Formula; System; Theory; Remark; Principal ¹¹⁵In hyperfine value (smallest in size) [MHz]; Principal ¹¹⁵In hyperfine value (middle in size) [MHz]; Principal ¹¹⁵In hyperfine value (largest in size) [MHz]
bixbyite indium sesquioxide; Al_In–Ga_In pair, charge +1, spin 1/2, on the In site with 6 O at a mean 2.18 Å and the In site with 6 O at a mean 2.19 Å, about C1 symmetry, nucleus: In with 6 O at 2.09 to 2.36 Å, 4.77 Å from the atom with the most spin; HSE06; the isotropic part lacks core polarization; -40.6; -46.2; -47.0